formula & space group & system & theory & result \\
\hline
GeO4Sn & Pmn21 & shear strain of +3.38% between the [001] and [100] directions & rigid-ion Morse (force field) & strain-induced change in total energy 4.467 meV atom⁻¹; σ_shear 3.975 GPa \\
BInSb2 & P3m1 & - & rVV10 & density of states N(E) averaged over approximately E_F ± 0.2 eV 0.269 states/eV per atom; mean Fermi velocity ⟨v_F⟩ 4.680 10⁵ m/s \\